Compound; Symmetry; Case; Method; Remark; Result; observed
trigonal Ga2Fe6B; P31m, no. 157; neutral Fe on the Ga site, 27 atoms per supercell; HISS; -; "DOS within ~0.4 eV of EF 0.221 states/eV per atom; spin polarisation near the Fermi level -47.30 %; net spin magnetic moment per cell 51.67 Bohr magnetons; highest spin moment of any atom 3.195 Bohr magnetons"; -
orthorhombic MoNbV2S8; Imm2, no. 44; substitutional Cd on the vanadium site, 1 out of 4; rVV10; -; substitution energy E_sub 4.00 eV; -
LaOBr (lanthanum oxybromide); -; (101)-oriented slab, around 14 angstroms thick, outermost lanthanum swapped out for antimony; r2SCAN; -; computed direct band gap 3.204 eV; -
monoclinic Co2TeO3Cl2; P2_1/m, no. 11; isolated sheet, 1L; r2SCAN; -; highest spin moment of any atom 2.594 Bohr magnetons; -
tetragonal GaAl4Ni18Si; I4/mmm, no. 139; -; r2SCAN; -; "ρ 8.024 g/cm³; ⟨dNN⟩ 2.472 Å; lattice parameter along the a axis 4.975 Å; lattice constant c 21.11 Å; average distance between Si and its 12 nearest neighbours 2.465 Å; average distance between Ga and its 12 nearest neighbours 2.485 Å"; -
orthorhombic AlPd2Ba; Pmmn, no. 59; (1 0 0)-oriented surface, 8.6 Å thick film; LDA; -; work function Φ 3.39 eV; -
Mg5CuZn4; P4/mmm; neutral Mg vacancy (site 3 of 3), 40-atom cell, from the pure elements; r2SCAN; -; formation energy E_f 0.88 eV; -
trigonal TaVCSi; P-3m1, no. 164; substitutional B on the C site (next to 6 V), 1 out of 8; PBEsol; -; DOS within ~0.4 eV of EF 0.440 states/eV per atom; -
orthorhombic PdPtSi; Amm2, no. 38; -; PET-OMAD-S (machine-learned potential); -; lowest zone-center optical phonon frequency (negative if imaginary) 44.37 cm^-1; -
rhombohedral MnSrF6; R-3m, no. 166; substitutional S on the F site, 1 out of 24; r2SCAN; doubtful: the run may have ended in a false, metastable or unconverged electronic or spin state; substitution energy E_sub 5.34 eV; -
Co2CrGe Heusler alloy; -; neutral Co vacancy, 32 atoms per supercell; r2SCAN; -; "DOS within ~0.4 eV of EF 0.607 states/eV per atom; spin polarisation near the Fermi level 68.57 %; net spin magnetic moment per cell 29.11 Bohr magnetons; highest spin moment of any atom 2.343 Bohr magnetons"; -
tetragonal CuAl2O4 (copper aluminate); I4_1/amd, no. 141; substitutional Au on the Cu site, 1 out of 4; PBEsol; -; substitution energy E_sub 2.81 eV; -
16H polytype of cadmium(II) iodide; P6_3mc, no. 186; isolated sheet, 3 ML; HSE12s; -; computed band gap Eg 3.40 eV; bulk CdI2 (phase not stated): band gap 3.1 eV (bulk)
trigonal Nb2Ta3C2N3; P3m1, no. 156; neutral N vacancy (next to 6 Ta), 40 atoms per supercell; r2SCAN; -; DOS within ~0.4 eV of EF 0.421 states/eV per atom; -
rhombohedral LiSbF6 (lithium hexafluoroantimonate(V)); R-3, no. 148; substitutional Zn on the Li site, 1 out of 4; PET-OMat-S (machine-learned potential); -; substitution energy E_sub 2.44 eV; -
hexagonal AuV4SiC2; P-6m2, no. 187; (11-20)-oriented surface, 7.3 Å thick film; PBEsol; -; computed band gap Eg 0.00 eV; -
Tl2WCl4Br2; C2/m; -; LDA; -; DOS within ~0.4 eV of EF 0.784 states/eV per atom; -
rhombohedral Zn3La2Mg3; R3m, no. 160; (11-20)-oriented surface, 5.0 Å thick film; WC; -; work function Φ 2.67 eV; -
Ti2Al3; -; (100) film, about 8 Å thick ({110} on the underlying cubic axes), with Ge for the outermost Al; HISS; -; work function Φ 3.92 eV; -
PdNiGa; P4/nmm; Fe substituting for Pd, 1 in 8; PET-OMat-S (machine-learned potential); -; substitution energy E_sub 1.40 eV; -
cubic TiNaCs2Cl6; Fm-3m, no. 225; (1 1 0)-oriented surface, 10.9 Å thick film; r2SCAN; -; "⟨dNN⟩ 2.682 Å; slab thickness d between the centres of the outermost atoms 10.74 Å; minimum nearest-neighbour distance 2.337 Å"; -
Y8FeGa2; C2/m; (100) surface, 8.5 Å film; WC; -; DOS within ~0.2 eV of EF 0.882 states/eV per atom; -
rhombohedral Ni3PdSc4; R-3m, no. 166; substitutional Ag on the Pd site, 1 out of 4; r2SCAN; -; DOS within ~0.4 eV of EF 0.659 states/eV per atom; -
6H-zinc sulphide; -; substitutional Ni on the Zn site (site 2 of 3), 1 out of 18; r²SCAN+rVV10; -; "net spin magnetic moment per cell 2 Bohr magnetons; highest spin moment of any atom 1.365 Bohr magnetons"; -